According to r2SCAN+SOC, Nb3CrC4 in Pm-3m (remark: doubtful) has an energy of mixing from NbC and CrC in the Fm-3m structure of 8.810 meV/atom.